Calculated properties

When the (11$\bar{2}$0) face of rhombohedral Ni$_{2}$PtSi$_{4}$ in R$\bar{3}$m (3.7 Å film) is calculated with PBEsol+DMFT, the largest lasting moment of a d shell in the paramagnet is 0.046 μB, the largest instantaneous moment of a d shell is 0.961 μB and the mass enhancement of the quasiparticles is 1.079. When BaSrAg6In in P3m1 is calculated with PBEsol+SOC (remark: doubtful: it includes the strain energy of another functional's geometry), the energy of formation is -0.18 eV/atom. We ran PET-MAD-S 1.6 (machine-learned potential) on rhombohedral ordered Hf$_{0.5}$Zr$_{1.5}$Se$_{3}$ in R3 and found that its bulk modulus is 67 GPa. When the (010) face of orthorhombic Al$_{2}$Fe$_{3}$ in Fdd2 (12.3 Å film) is calculated with r2SCAN (remark: doubtful: the cells may differ in a second way, such as a distortion that only some of them made, so their differences needn't come from the stated change), the net moment is 1.36 μB/atom.